HSE run on RbNa4Cu3F12 (Im-3, No. 204) finished: theoretical single-spin-channel band gap = 5.74 eV
r2SCAN+rVV10 run on CsTcHCl6 (Cm, No. 8) finished: formation energy relative to the convex hull = 49 meV per atom, atomization energy per atom = 3.24 eV atom⁻¹, ρ = 2.96 g/cc